First-principles data

Ni2Au3CuSn6(11-20) in P-31m (7.2 Å thick) was studied in AM05, where its work function Φ equals 3.96 eV. Y6CuSe3S2(010) in C2/m (17.8 Å thick) was studied in LDA, where its work function Φ equals 3.07 eV. Ru5PdGa6(001) in Immm (19.1 Å thick) was studied in r2SCAN, where its work function Φ equals 4.76 eV. Within PBEsol, Mn4CoAl5(110) in P4/mmm (5.8 Å thick) is found to have a work function Φ of 4.66 eV. Within r2SCAN, IrCo2Ni(11-20) in P-6m2 (7.8 Å thick) is found to have a work function Φ of 4.49 eV. Sr2NiH5(100) in I4mm (10.3 Å thick) was studied in r2SCAN, where its work function Φ equals 2.20 eV. Within PBEsol, CaMgIn(100) in Pnma (7.7 Å thick) is found to have a work function Φ of 3.06 eV. Within PBEsol, a (001)-oriented slab of Mg3PdIn (approximately 9 Å thick, indexed in the unit cell of the ordered structure) is found to have a work function Φ of 4.02 eV. Within HSE03, PdNiSn4(010) in P21/c (7.0 Å thick) (remark: doubtful: the cells may differ in a second way, such as a distortion that only some of them made, so their differences needn't come from the stated change) is found to have a work function Φ of 4.24 eV. Within r2SCAN, a (10-10) film of Zr6Ga2Al (about 13 Å thick (on the ordered crystal's own axes)) is found to have a work function Φ of 3.69 eV. PtNi2Cu3(010) in Cm (6.5 Å thick) was studied in PBEsol, where its work function Φ equals 4.70 eV. Within HSE06, PdNiIn3(11-20) in P-3m1 (6.7 Å thick) is found to have a work function Φ of 4.35 eV. A (110)-oriented slab of Mg2Sc3Ni2 (approximately 11 Å thick, indexed in the unit cell of the ordered structure) was studied in r2SCAN (remark: doubtful), where its work function Φ equals 3.64 eV. A (100) film of Au2Ag3 (about 10 Å thick, with Zn for the outermost Ag) was studied in PBEsol, where its work function Φ equals 4.79 eV. Within r2SCAN, a neutral Se vacancy defect (next to 2 Cu) in a sheet of Cu2Sb2Se5 (36-atom supercell) is found to have a work function Φ of 5.54 eV. Within PBEsol, IrCo4Pt(11-20) in P-3m1 (7.8 Å thick) is found to have a work function Φ of 4.77 eV. A (10-10)-oriented slab of TaMoFe4 (film thickness ~8 Å) was studied in PBEsol, where its work function Φ equals 4.44 eV. The (100) surface of V5Al3 in I-4m2 (5.5 Å film) was studied in PBEsol, where its work function Φ equals 4.62 eV. CaGa2Al(001) in Pnma (16.7 Å thick) was studied in r2SCAN, where its work function Φ equals 3.78 eV. Within rVV10, a two-dimensional crystal of ordered Hf0.75Ti0.25Te2 in R-3m (1 layer thick) is found to have a work function Φ of 4.95 eV. Within HSE06, the (111) face of tungsten(IV) oxide (WO2) in Fm-3m (14.1 Å thick) is found to have a work function Φ of 3.51 eV. When WO2 (P21/c) is measured, the work function is 4.95 eV. Within r2SCAN, VPd2Au2(110) in I4/mmm (3.9 Å thick) is found to have a work function Φ of 4.95 eV. Within HISS, NpPd2Si2(100) in I4/mmm (4.0 Å thick) (remark: not the ground state) is found to have a work function Φ of 4.29 eV. Hf4C2AsSe(11-20) in P-6m2 (8.5 Å thick) was studied in v2-sregTM, where its work function Φ equals 3.85 eV.